{"formula": "grain boundary diffusion of B along the Σ5 (210)[001] symmetric tilt grain boundary in fcc Ir", "xc": "r2SCAN", "remark": "this method missed its lab check", "boron interstitial migration energy in the [001] direction [eV]": 1.54, "boron interstitial migration energy in the [12̄0] direction [eV]": 2.02}
{"formula": "B diffusion in the Rh bulk", "xc": "r2SCAN+rVV10", "remark": "the same calculation in r2SCAN missed its lab check", "energy barrier for interstitial B migration [eV]": 2.23}
{"formula": "B diffusion along the coincidence interface of Cu(111) with N-terminated WC-type TaN(0001)", "case": "matched at 4:3 surface cells, rotated by 30°, TaN strained by -0.6% and -0.6%", "xc": "r2SCAN", "remark": "this method missed its lab check; an idealized interface", "boron interstitial migration energy in the [1̄01] direction [eV]": 1.14, "boron interstitial migration energy in the [12̄1] direction [eV]": 1.14}
{"formula": "B transport along the (202̄1)/[12̄10] symmetric tilt grain boundary in hexagonal close-packed Ru", "xc": "PBEsol", "remark": "the same calculation in r2SCAN missed its lab check", "boron interstitial migration energy in the [12̄10] direction [eV]": 1.01, "boron interstitial migration energy in the [101̄4̄] direction [eV]": 3.49}